First-principles data

Crystal	System	Functional	Remark	Result
surface reaction Mo((CH$_3$)$_3$CN)2(N(CH$_3$)$_2$)2* -> Mo((CH$_3$)$_3$CN)(N(CH$_3$)$_2$)2* + (CH$_3$)$_3$CN* on CO/Mo(110) at 9.1 CO per nm²	cell cross-section 1.75 nm^2	RPBE//rev-vdW-DF2	the barrier may be far too high, as the path may not begin at the reactant's lowest pose; the layer rearranges into a higher form than its reference, and a lower one may exist; only an estimate, as no saddle converged	transition-state energy referenced to the vapor-phase reactant 8.15 eV
Ru(acac)2(CO)$_2$* -> Ru(CH$_3$C(O)CHC(CH$_2$)O)(acac)(CO)$_2$* + H* on Ru(0001), O precoverage 5.0 per nm²	1.59 nm² cell, acac: acetylacetonate	RPBE//rev-vdW-DF2	any barrier to entering the layer is left out	transition-state energy referenced to the vapor-phase reactant 1.23 eV
surface reaction O$_2$(ads) → 2 O(ads) on O-precovered tetragonal WSi$_2$(112) (Si termination, 12.9 O/nm²)	cell cross-section 1.24 nm^2	optB88-vdW//rev-vdW-DF2	the same calculation in rev-vdW-DF2 missed its lab check on clean surfaces' barriers; the surface itself rearranges; the layer rearranges into a higher form than its reference, and a lower one may exist; may include a further rebuilding of the surface; any barrier to entering the layer is left out	transition-state energy referenced to the vapor-phase reactant -2.40 eV
Si$_2$Cl$_6$* → SiCl$_2$SiCl$_3$* + Cl* on the Si-terminated NbSi$_2$(10$\bar{1}$2) surface with 3.3 N(CH$_3$)$_2$/nm² preadsorbed	cell cross-section 1.53 nm^2	r²SCAN+rVV10//rev-vdW-DF2	the same calculation in rev-vdW-DF2 missed its lab check on clean surfaces' barriers; the layer rearranges into a higher form than its reference, and a lower one may exist; the search may have missed a lower arrangement of the layer; getting through the layer probably has a higher barrier	transition-state energy referenced to the vapor-phase reactant -0.59 eV
bond-breaking step CH$_3$OH* → CH$_2$OH* + hydrogen adatom on iridium (211) with a preadsorbed CH$_2$CHCH$_2$ density of 1.8 nm⁻²	cell cross-section 1.09 nm^2	r²SCAN+rVV10//rev-vdW-DF2	the same calculation in rev-vdW-DF2 missed its lab check on clean surfaces' barriers; any barrier to entering the layer is left out	transition-state energy referenced to the vapor-phase reactant -0.44 eV
reaction Co(iPr-amd)2* → Co(iPr-amd)* + iPr-amd* on Co/Si-terminated CoSi(100) precovered with 10.2 H per nm²	1.56 nm² cell, iPr-amd: N,N'-diisopropylacetamidinate	rev-vdW-DF2	this method missed its lab check on clean surfaces' barriers; only an estimate, as no saddle converged	transition-state energy referenced to the vapor-phase reactant -2.21 eV
reaction SiH3N(CH3)2* → N(CH3)2* + SiH3* on Si-terminated C54-TiSi2(111) precovered with 3.9 (Cp) per nm²	cell cross-section 1.82 nm^2	r²SCAN+rVV10//rev-vdW-DF2	the same calculation in rev-vdW-DF2 missed its lab check on clean surfaces' barriers; the layer has a lower arrangement that the search missed; the surface itself rearranges; the layer rearranges into a higher form than its reference, and a lower one may exist; getting through the layer probably has a higher barrier	transition-state energy referenced to the vapor-phase reactant 0.69 eV
reaction chd* → cyclo[CH2CHCHCHCHCH]* + H* on Rh(111) precovered with 1.9 (Cp) per nm²	1.57 nm² cell, chd: 1,3-cyclohexadiene	rev-vdW-DF2	this method missed its lab check on clean surfaces' barriers; any barrier to entering the layer is left out	transition-state energy referenced to the vapor-phase reactant -1.81 eV
ScI$_3$* → ScI$_2$* + I* on Al-precovered Al/Sc-terminated Al$_3$Sc(111) (16.4 Al/nm²)	cell cross-section 1.16 nm^2	optB88-vdW//rev-vdW-DF2	the same calculation in rev-vdW-DF2 missed its lab check on clean surfaces' barriers; the barrier may be too high, as the path starts above the reactants' lowest state; the saddle has no imaginary mode on a rigid slab; the surface itself rearranges; the saddle is mainly another motion than the bond's breaking	transition-state energy referenced to the vapor-phase reactant -2.53 eV; change in apparent activation energy relative to the clean surface, both measured from the gas phase 0.41 eV
SiH$_2$I$_2$* → SiHI$_2$* + H* on the Si-terminated CoSi$_2$(111) surface with 3.4 acac/nm² preadsorbed	1.49 nm² cell, acac: acetylacetonate	r²SCAN+rVV10//rev-vdW-DF2	the same calculation in rev-vdW-DF2 missed its lab check on clean surfaces' barriers; the layer has a lower arrangement that the search missed; the surface itself rearranges; counts from the reactant's rearranged layer; the top may be too high, as its layer is in a higher form than the reactant's	transition-state energy referenced to the vapor-phase reactant 1.87 eV
reaction Al(N(CH3)2)3* → Al(N(CH3)2)2* + N(CH3)2* on Al-terminated θ-CuAl2(001) precovered with 3.8 N(CH3)2 per nm²	cell cross-section 1.83 nm^2	RPBE//rev-vdW-DF2	the surface itself rearranges; the layer rearranges into a higher form than its reference, and a lower one may exist	transition-state energy referenced to the vapor-phase reactant 3.46 eV; change in apparent activation energy relative to the clean surface, both measured from the gas phase 3.94 eV
reaction Ru(acac)3* → Ru(acac)2* + acac* on Al-terminated RuAl(100) precovered with 2.5 CH3 per nm²	1.61 nm² cell, acac: acetylacetonate	RPBE//rev-vdW-DF2	any barrier to entering the layer is left out; DFT didn't follow the whole path	transition-state energy referenced to the vapor-phase reactant -0.41 eV